Compound & Symmetry & Case & Functional & Result \\
\hline
SnSiO4 & Cmmm & -0.75% biaxial strain in the (001) plane & PBEsol & E$_{strained}$ − E$_{unstrained}$ 1.735 meV atom⁻¹; mean biaxial stress (tension positive) -3.245 GPa \\
PbSi$_{11}$ & P3m1 & - & GFN1-xTB (tight binding) & minimum optical phonon frequency ω$_{min}$ at the Γ point (imaginary modes negative) 29.90 cm^-1 \\
BaCaSn2O6 & P4/mmm & - & r2SCAN & volumetric mass density 6.252 g/cm^3; average nearest-neighbor distance 2.194 Å; cell length a 4.080 Å; c lattice constant 8.152 Å; mean Ca-site bond distance (CN = 12) 2.843 Å \\
Co1 Ge1 Ru5 Si2 & Amm2, orthorhombic & - & PBEsol & average volume per atom 13.0 A^3/atom \\